Relaxed structures from a DFT study of C on Al's site at the threading screw (c-type) dislocation in AlN (P63mc)

They can include metastable forms and reference structures, such as a clean host or a free molecule. Learned potentials proposed many of the starting structures, and made any amorphous part.

The defect in the dipole's cell (Al335CN336, charge -1), relaxed in r2SCAN:
672
Lattice="17.0646 -18.8737 2.4891 20.2065 18.8737 -2.4891 0 0 9.9566" pbc="T T T"
N 26.648 11.66 -1.429
N 15.837 14.37 -1.353
N 17.371 11.695 -1.341
N 20.459 11.697 -1.217
N 23.556 11.684 -1.246
N 18.917 14.413 -1.135
N 22.016 14.4 -1.075
Al 14.231 9.916 -1.015
Al 26.678 9.853 -0.883
Al 15.798 7.241 -0.811
Al 17.348 9.907 -0.766
Al 15.793 12.582 -0.841
N 20.476 17.11 -0.847
Al 25.126 7.168 -0.739
Al 20.453 9.895 -0.655
Al 23.567 9.877 -0.693
Al 25.125 12.563 -0.688
Al 18.895 7.204 -0.632
Al 22.007 7.192 -0.605
Al 18.9 12.599 -0.643
Al 22.013 12.582 -0.59
Al 17.346 15.298 -0.566
Al 17.339 4.516 -0.532
Al 23.564 4.494 -0.473
Al 20.443 4.506 -0.432
Al 20.46 15.283 -0.428
Al 18.885 1.818 -0.19
Al 25.131 1.813 -0.198
N 31.299 1.894 -0.16
Al 21.987 1.817 -0.147
N 4.937 4.513 -0.125
Al 1.828 0.888 0.044
Al 35.996 0.901 0.047
Al 17.299 -0.877 0.125
Al 20.411 -0.879 0.134
Al 4.917 0.881 0.066
Al 32.847 0.96 0.105
N 32.869 4.533 0.109
N 7.994 4.625 0.092
Al 14.109 -0.924 0.214
Al 23.505 -0.879 0.213
Al 7.953 0.925 0.24
N 9.341 2.083 0.172
N 28.006 -1.971 0.35
N 9.604 7.223 0.41
Al 15.76 -3.583 0.507
Al 26.561 -0.869 0.462
Al 6.47 3.598 0.468
N 11.068 -4.518 0.596
Al 25.073 -3.581 0.608
N 11.163 4.521 0.594
N 29.692 4.468 0.59
N 11.157 9.912 0.562
N 29.787 -4.468 0.692
Al 11.065 1.497 0.676
Al 12.661 -3.541 0.825
Al 29.717 -1.295 0.847
Al 31.33 3.549 0.774
Al 7.989 6.358 0.809
N 12.711 7.223 0.772
Al 26.61 -6.308 0.932
Al 9.457 3.78 0.882
N 28.19 7.158 0.865
N 14.258 9.921 0.887
N 7.982 -4.505 1.045
Al 28.1 -3.69 1.022
N 12.869 1.974 1.047
N 26.638 9.855 1.017
N 31.502 -1.871 1.066
N 26.611 4.447 1.123
N 14.277 4.568 1.113
N 15.814 7.227 1.09
N 17.359 9.918 1.135
N 15.805 12.627 1.056
Al 11.129 -6.307 1.169
N 9.567 -1.751 1.213
Al 29.788 6.231 1.246
Al 11.122 6.32 1.176
N 25.089 7.165 1.157
N 20.451 9.9 1.246
N 23.547 9.885 1.208
N 25.098 12.583 1.215
Al 9.574 -9.021 1.3
Al 29.742 -6.262 1.288
N 4.91 -4.489 1.329
N 18.897 7.193 1.268
N 21.993 7.181 1.297
Al 12.674 9.02 1.33
N 18.907 12.619 1.258
N 22.004 12.6 1.31
N 17.354 15.333 1.329
N 28.182 1.667 1.384
N 17.337 4.484 1.368
N 23.539 4.462 1.43
Al 8.02 -6.323 1.539
Al 9.566 -3.634 1.502
N 6.442 -1.785 1.512
N 34.44 -1.738 1.546
N 20.434 4.477 1.471
Al 28.225 8.943 1.453
Al 14.222 11.718 1.474
N 20.458 15.309 1.472
Al 31.325 -3.608 1.601
N 3.368 -1.776 1.639
N 15.756 1.756 1.604
Al 28.218 3.579 1.627
Al 12.701 3.692 1.569
Al 26.671 6.25 1.649
Al 14.234 6.36 1.589
Al 15.785 9.027 1.628
N 25.102 1.747 1.712
N 18.865 1.776 1.709
N 21.974 1.773 1.749
Al 25.111 8.96 1.717
Al 26.656 11.628 1.654
Al 17.334 11.714 1.737
Al 15.759 14.427 1.705
Al 17.33 6.311 1.83
Al 18.89 9.004 1.804
Al 22.001 8.989 1.838
Al 23.558 11.674 1.832
Al 6.475 -3.622 1.901
N 1.84 0.926 1.945
N 36.034 0.945 1.944
Al 15.765 3.616 1.936
Al 20.441 6.3 1.934
Al 23.557 6.287 1.883
Al 20.445 11.695 1.858
Al 18.881 14.404 1.94
N 17.289 -0.925 2.019
N 20.409 -0.919 2.033
N 4.926 0.926 1.972
N 32.983 0.991 1.985
Al 25.117 3.599 2.028
Al 22.004 14.38 2.002
Al 3.366 -3.606 2.051
N 14.084 -0.974 2.134
N 23.513 -0.927 2.11
Al 32.845 -0.871 2.146
N 7.96 0.933 2.104
Al 18.874 3.61 2.108
Al 21.989 3.606 2.142
Al 7.893 -0.895 2.211
Al 10.679 -0.733 2.194
Al 14.122 0.951 2.205
Al 20.444 17.08 2.225
N 18.899 -14.367 2.295
N 18.863 -3.606 2.29
N 21.975 -3.605 2.333
Al 1.817 -0.907 2.334
Al 4.907 -0.916 2.313
N 26.583 -0.881 2.34
Al 35.98 -0.89 2.3
N 15.785 -14.358 2.36
N 15.745 -3.617 2.403
Al 17.302 0.916 2.366
Al 20.415 0.916 2.419
Al 23.531 0.915 2.443
N 10.975 0.984 2.429
N 6.492 3.621 2.374
N 17.338 -11.678 2.486
N 20.445 -11.671 2.473
N 18.884 -8.983 2.518
N 17.319 -6.296 2.5
N 20.429 -6.289 2.463
N 25.09 -3.606 2.506
Al 26.662 0.97 2.477
N 14.221 -11.669 2.649
N 23.536 -11.636 2.606
N 15.776 -8.998 2.618
N 21.988 -8.97 2.565
N 23.542 -6.292 2.576
Al 29.441 0.873 2.564
Al 3.38 1.784 2.643
N 14.207 -6.345 2.688
N 12.634 -3.689 2.731
Al 15.731 -1.767 2.746
Al 18.855 -1.777 2.701
Al 21.961 -1.777 2.75
N 29.669 -0.993 2.721
Al 34.499 1.8 2.681
N 9.563 3.698 2.74
N 31.377 3.759 2.658
N 8.036 6.333 2.71
Al 17.343 -15.288 2.821
Al 20.442 -15.293 2.826
N 25.104 -8.98 2.755
N 26.645 -6.303 2.832
Al 6.452 1.784 2.759
Al 14.238 -15.282 2.945
N 12.644 -9.004 2.865
N 28.171 -3.657 2.886
Al 25.055 -1.769 2.907
Al 31.512 1.921 2.918
Al 18.893 -12.593 3.008
N 11.079 -11.699 2.953
Al 17.32 -4.478 2.984
Al 20.419 -4.474 2.95
Al 9.502 1.85 3.036
Al 4.927 4.489 2.951
Al 15.792 -12.59 3.09
Al 21.984 -12.582 3.071
Al 17.342 -9.896 3.131
Al 20.435 -9.883 3.108
Al 18.881 -7.182 3.082
Al 21.975 -7.172 3.124
N 11.082 -6.319 3.07
Al 23.522 -4.475 3.057
N 11.163 6.29 3.077
N 29.772 6.299 3.148
Al 23.521 -9.861 3.235
N 9.534 -9.012 3.199
Al 15.791 -7.208 3.191
N 29.774 -6.256 3.188
Al 14.238 -4.547 3.18
Al 7.989 4.528 3.223
Al 32.941 4.549 3.163
N 12.711 8.992 3.231
Al 12.689 -12.589 3.323
Al 14.238 -9.895 3.301
Al 25.072 -7.183 3.312
Al 12.723 -1.968 3.324
Al 28.131 -1.802 3.258
N 7.959 -6.347 3.44
Al 26.601 -4.498 3.354
N 9.426 -3.738 3.372
N 28.142 3.791 3.402
N 28.193 8.958 3.353
N 14.261 11.701 3.373
Al 26.638 -9.86 3.49
Al 12.678 -7.219 3.466
N 31.297 -3.507 3.498
N 12.67 3.529 3.467
N 14.248 6.287 3.483
N 26.597 6.296 3.545
Al 9.572 7.207 3.482
N 15.805 8.996 3.526
Al 11.124 -9.924 3.597
Al 28.187 -7.163 3.61
N 25.079 8.977 3.617
Al 11.127 9.91 3.642
N 26.638 11.649 3.556
N 17.359 11.705 3.634
N 15.818 14.422 3.593
Al 11.099 -4.533 3.66
Al 11.078 4.509 3.692
Al 29.778 4.474 3.667
N 17.342 6.282 3.729
N 18.899 8.991 3.704
N 21.992 8.987 3.739
N 23.55 11.691 3.733
Al 9.566 -7.236 3.824
Al 29.705 -4.46 3.782
N 6.435 -3.586 3.811
N 10.963 -1.381 3.797
N 15.779 3.572 3.827
N 20.435 6.282 3.834
N 23.524 6.277 3.783
N 20.453 11.7 3.76
N 18.908 14.415 3.843
N 25.06 3.561 3.935
Al 28.226 7.15 3.922
Al 12.665 7.211 3.861
N 22.014 14.404 3.904
N 3.349 -3.577 3.952
N 18.874 3.582 4.006
N 21.97 3.578 4.041
Al 14.227 9.912 3.965
N 7.914 -0.875 4.059
N 32.792 -0.825 4.053
N 14.112 0.869 4.12
Al 26.669 9.848 4.098
Al 15.783 12.615 4.119
N 20.475 17.113 4.127
Al 7.969 -4.613 4.16
Al 9.29 -2.071 4.196
Al 31.088 -1.68 4.151
N 1.807 -0.876 4.234
N 4.894 -0.88 4.213
N 35.963 -0.86 4.197
N 28.678 1.109 4.222
Al 14.193 4.501 4.165
Al 26.69 4.503 4.227
Al 15.773 7.211 4.166
Al 25.101 7.191 4.24
Al 17.336 9.908 4.209
N 17.291 0.881 4.258
N 20.395 0.882 4.316
N 23.472 0.87 4.34
Al 12.446 1.772 4.279
Al 18.88 7.203 4.343
Al 20.445 9.897 4.322
Al 23.557 9.887 4.285
Al 18.894 12.601 4.334
Al 25.123 12.568 4.29
Al 4.905 -4.514 4.408
N 26.411 0.804 4.429
Al 17.305 4.507 4.443
Al 21.992 7.197 4.373
Al 22.008 12.587 4.388
Al 17.339 15.301 4.41
N 3.404 1.812 4.544
Al 20.423 4.508 4.546
Al 23.541 4.51 4.499
Al 20.459 15.285 4.548
Al 6.439 -1.817 4.648
N 15.794 -1.823 4.642
N 18.875 -1.808 4.6
Al 34.35 -1.767 4.582
Al 15.692 1.811 4.621
N 34.463 1.845 4.58
N 20.455 -15.259 4.727
N 17.355 -15.249 4.721
Al 3.353 -1.81 4.723
N 21.974 -1.81 4.651
N 6.539 1.809 4.661
N 14.258 -15.225 4.843
N 25.061 -1.852 4.81
Al 18.839 1.816 4.777
Al 21.938 1.813 4.82
Al 24.953 1.853 4.847
N 18.901 -12.57 4.908
N 17.325 -4.504 4.884
N 20.429 -4.496 4.85
C 27.597 1.298 4.909
N 9.722 1.858 4.895
N 31.444 2.037 4.851
N 4.961 4.503 4.854
N 15.794 -12.556 4.989
N 22.004 -12.566 4.972
N 17.344 -9.887 5.03
N 20.446 -9.878 5.009
N 18.886 -7.19 4.982
N 21.991 -7.186 5.025
N 23.538 -4.511 4.96
Al 1.837 0.888 5.024
Al 36.001 0.898 5.028
Al 17.36 -17.081 5.122
N 23.55 -9.869 5.134
N 15.793 -7.224 5.09
N 14.263 -4.619 5.076
N 28.225 -1.867 5.127
Al 17.331 -0.878 5.092
Al 20.418 -0.878 5.112
Al 4.952 0.878 5.056
Al 32.897 0.957 5.096
N 8.074 4.521 5.114
N 32.93 4.596 5.066
N 12.693 -12.513 5.215
N 14.227 -9.868 5.199
N 25.105 -7.196 5.211
N 26.656 -4.519 5.25
N 12.907 -2.082 5.159
Al 14.294 -0.926 5.239
Al 23.513 -0.881 5.197
Al 8.147 0.919 5.168
Al 15.812 -14.378 5.437
Al 18.902 -14.388 5.374
N 26.672 -9.875 5.39
N 12.652 -7.214 5.368
Al 18.877 -3.576 5.369
Al 21.975 -3.579 5.409
Al 26.632 -1.051 5.418
N 9.618 7.21 5.379
N 11.102 -9.895 5.498
N 28.231 -7.183 5.511
Al 20.431 -6.275 5.542
Al 15.783 -3.597 5.469
Al 29.803 1.61 5.53
Al 6.494 3.581 5.463
N 11.16 9.905 5.542
Al 17.354 -11.69 5.565
Al 20.442 -11.684 5.552
Al 18.892 -8.983 5.596
Al 21.982 -8.973 5.647
Al 17.339 -6.285 5.575
N 11.088 -4.519 5.561
Al 25.064 -3.604 5.601
N 29.719 4.405 5.606
N 11.185 4.513 5.585
Al 14.261 -11.668 5.725
Al 23.525 -11.664 5.694
Al 15.806 -9.002 5.699
N 9.538 -7.222 5.725
Al 23.529 -6.282 5.657
N 29.791 -4.48 5.679
Al 11.178 -1.507 5.652
Al 25.084 -8.978 5.835
Al 14.266 -6.357 5.78
Al 9.591 3.532 5.803
Al 31.466 3.702 5.791
Al 8.03 6.301 5.78
N 12.707 7.21 5.758
N 28.195 7.164 5.828
Al 12.684 -9.008 5.942
Al 26.633 -6.286 5.908
Al 12.792 -3.783 5.862
Al 28.185 -3.539 5.949
N 14.26 9.908 5.864
Al 11.147 -11.697 6.038
N 9.375 -1.976 6.01
N 14.263 4.499 6.048
N 26.651 9.875 5.999
N 15.834 12.587 6.022
Al 11.127 -6.323 6.134
N 7.968 -4.569 6.064
N 27.697 1.846 6.141
N 15.806 7.206 6.062
N 25.079 7.192 6.143
N 17.363 9.9 6.109
N 31.293 -1.685 6.166
N 12.678 1.743 6.217
N 26.589 4.517 6.152
Al 29.78 6.228 6.206
Al 11.12 6.298 6.165
N 18.896 7.191 6.245
N 20.453 9.899 6.224
N 23.548 9.896 6.187
N 18.917 12.61 6.236
N 25.112 12.594 6.19
Al 9.576 -9.023 6.275
Al 29.739 -6.256 6.276
N 4.907 -4.481 6.308
N 17.334 4.489 6.346
N 21.989 7.188 6.275
Al 12.677 9.009 6.308
N 22.012 12.602 6.289
N 17.385 15.321 6.319
N 20.429 4.482 6.448
N 23.52 4.477 6.401
Al 28.235 8.952 6.425
Al 14.235 11.704 6.445
N 20.479 15.307 6.448
Al 8.013 -6.362 6.541
Al 9.544 -3.697 6.529
Al 31.294 -3.548 6.52
N 6.487 -1.755 6.545
N 34.442 -1.745 6.487
N 15.802 1.785 6.525
Al 12.68 3.626 6.502
Al 14.229 6.315 6.542
N 3.379 -1.77 6.625
Al 28.132 3.592 6.552
Al 26.662 6.304 6.625
Al 15.784 9.011 6.6
Al 26.681 11.661 6.631
N 18.868 1.78 6.679
N 21.946 1.773 6.723
N 24.978 1.764 6.726
Al 25.114 8.984 6.698
Al 17.351 11.689 6.713
Al 15.824 14.349 6.698
Al 17.33 6.31 6.808
Al 18.894 8.998 6.782
Al 22.004 8.993 6.817
Al 20.455 11.693 6.837
Al 23.569 11.683 6.81
Al 6.48 -3.616 6.88
N 1.846 0.928 6.923
N 36.012 0.944 6.926
Al 15.77 3.62 6.913
Al 20.44 6.302 6.912
Al 23.551 6.297 6.862
Al 18.91 14.393 6.92
N 17.356 -17.052 7.021
Al 3.369 -3.602 7.033
N 17.328 -0.924 6.999
N 20.422 -0.919 7.014
N 4.964 0.929 6.951
N 32.933 1.004 6.973
Al 25.084 3.616 7.012
Al 22.022 14.38 6.98
N 14.287 -0.939 7.105
N 23.528 -0.926 7.097
Al 32.95 -0.835 7.13
Al 30.087 -0.69 7.093
N 8.17 0.974 7.088
Al 18.875 3.612 7.082
Al 21.982 3.607 7.117
Al 8.118 -0.952 7.156
Al 11.579 0.707 7.192
Al 14.356 0.888 7.218
N 29.929 1.059 7.225
Al 20.484 17.076 7.209
N 15.804 -14.352 7.337
N 18.912 -14.368 7.274
N 18.874 -3.608 7.27
N 21.983 -3.611 7.31
N 26.674 -0.985 7.295
Al 1.825 -0.906 7.313
Al 4.941 -0.913 7.296
Al 35.989 -0.893 7.278
Al 17.334 0.918 7.342
N 20.435 -6.294 7.443
N 15.766 -3.621 7.376
N 11.263 -1.009 7.418
Al 20.41 0.916 7.401
Al 26.54 0.899 7.391
N 6.511 3.619 7.359
N 17.347 -11.676 7.465
N 20.456 -11.677 7.453
N 18.89 -8.986 7.497
N 21.997 -8.982 7.546
N 17.327 -6.3 7.477
N 25.09 -3.619 7.499
Al 23.48 0.914 7.453
N 23.561 -11.668 7.59
N 14.239 -11.648 7.627
N 15.784 -8.992 7.599
N 23.546 -6.298 7.557
Al 3.396 1.783 7.617
N 25.11 -8.988 7.732
N 14.222 -6.333 7.682
N 12.689 -3.705 7.722
Al 18.875 -1.78 7.685
Al 21.969 -1.784 7.727
Al 6.521 1.767 7.693
Al 34.466 1.806 7.675
N 9.62 3.685 7.709
N 31.365 3.695 7.657
N 8.048 6.345 7.671
Al 17.356 -15.287 7.801
Al 20.457 -15.294 7.805
N 12.648 -8.998 7.845
N 26.658 -6.314 7.801
Al 15.799 -1.786 7.769
Al 14.265 -15.271 7.917
N 11.091 -11.699 7.946
Al 20.426 -4.479 7.929
N 28.217 -3.636 7.858
Al 25.073 -1.785 7.883
Al 4.935 4.481 7.933
Al 18.9 -12.594 7.988
N 11.088 -6.295 8.036
Al 17.332 -4.485 7.96
Al 23.521 -4.483 8.045
Al 12.747 -1.861 8.03
Al 31.383 1.85 7.965
Al 15.802 -12.584 8.069
Al 21.996 -12.592 8.053
Al 17.347 -9.894 8.112
Al 20.44 -9.888 8.088
Al 18.886 -7.185 8.061
Al 21.98 -7.18 8.104
N 29.739 6.24 8.103
N 11.167 6.314 8.067
Al 23.534 -9.88 8.212
N 9.541 -8.996 8.177
Al 15.8 -7.204 8.179
N 29.78 -6.269 8.178
Al 14.265 -4.532 8.208
Al 8.016 4.544 8.152
Al 32.928 4.511 8.181
N 12.713 9.005 8.208
Al 12.72 -12.552 8.314
Al 14.246 -9.882 8.283
Al 25.079 -7.189 8.286
Al 26.622 -4.511 8.294
Al 9.531 1.963 8.296
N 28.199 8.946 8.328
N 14.266 11.7 8.346
Al 12.681 -7.211 8.44
N 8.001 -6.29 8.437
N 31.418 -3.641 8.409
N 9.578 -3.538 8.427
N 12.823 3.732 8.371
N 14.289 6.342 8.443
Al 26.641 -9.874 8.467
Al 28.135 -1.899 8.455
N 28.19 3.444 8.457
N 26.647 6.246 8.526
Al 9.573 7.213 8.465
N 15.817 9.013 8.502
Al 11.126 -9.917 8.578
Al 28.191 -7.17 8.593
N 25.096 8.963 8.597
Al 11.125 9.91 8.619
Al 11.169 -4.517 8.659
Al 29.767 -4.466 8.745
Al 29.807 4.435 8.658
Al 11.15 4.528 8.652
N 17.356 6.29 8.711
N 18.908 8.989 8.684
N 22 8.982 8.718
Al 9.584 -7.218 8.814
N 6.468 -3.572 8.772
N 29.866 -1.208 8.806
N 11.289 1.367 8.785
N 15.812 3.584 8.824
N 20.448 6.28 8.813
N 23.541 6.267 8.761
Al 12.682 7.226 8.827
N 3.371 -3.577 8.932
N 25.081 3.559 8.897
Al 28.24 7.147 8.922
N 32.98 -0.824 8.994
N 18.897 3.581 8.982
N 21.99 3.576 9.017
Al 8.051 -4.506 9.118
N 8.13 -0.87 9.071
N 14.34 0.87 9.064
Al 31.529 -1.936 9.193
Al 9.79 -1.778 9.228
N 1.84 -0.877 9.212
N 4.953 -0.879 9.189
N 36.02 -0.863 9.177
N 17.355 0.882 9.241
Al 12.959 2.063 9.192
Al 26.693 4.46 9.21
Al 14.276 4.608 9.166
N 20.436 0.885 9.3
N 23.54 0.881 9.346
N 26.678 0.865 9.253
Al 4.938 -4.504 9.383
N 3.382 1.815 9.515
Al 28.305 1.776 9.454
Al 6.547 -1.811 9.564
N 18.855 -1.806 9.585
N 21.968 -1.809 9.625
Al 34.449 -1.776 9.604
N 6.46 1.826 9.589
N 34.451 1.842 9.564
N 17.352 -15.25 9.7
N 20.462 -15.259 9.704
Al 3.395 -1.809 9.694
N 15.72 -1.809 9.67
Al 15.805 1.817 9.666
N 14.247 -15.226 9.814
N 20.422 -4.493 9.829
N 25.071 -1.808 9.776
N 18.898 -12.569 9.887
N 17.303 -4.497 9.863
N 23.536 -4.499 9.943
N 12.543 -1.863 9.888
N 15.788 -12.558 9.967
N 22.006 -12.571 9.952
N 17.334 -9.88 10.01
N 20.442 -9.878 9.988
N 18.876 -7.186 9.962
N 21.986 -7.183 10.003
Al 17.354 -17.083 10.099
N 23.546 -9.871 10.109
N 15.767 -7.197 10.075
N 14.186 -4.522 10.099
N 12.681 -12.545 10.206
N 14.218 -9.873 10.18
N 25.093 -7.206 10.185
N 26.623 -4.565 10.19
N 12.637 -7.21 10.338
Al 18.865 -3.575 10.347
Al 15.803 -14.382 10.418
Al 18.902 -14.39 10.352
N 26.67 -9.872 10.368
Al 21.969 -3.575 10.391
Al 17.348 -11.688 10.544
Al 20.442 -11.685 10.53
N 11.093 -9.91 10.476
N 28.223 -7.182 10.495
Al 20.426 -6.273 10.521
Al 18.886 -8.981 10.575
Al 21.979 -8.972 10.622
Al 17.327 -6.279 10.558
Al 23.526 -6.277 10.633
Al 14.251 -11.678 10.71
Al 23.529 -11.665 10.663
Al 15.791 -8.99 10.678
N 9.542 -7.217 10.711
Al 25.078 -8.983 10.811
Al 14.224 -6.306 10.753
Al 12.675 -9.007 10.92
Al 11.126 -11.72 11.01
N 17.351 -17.051 11.995
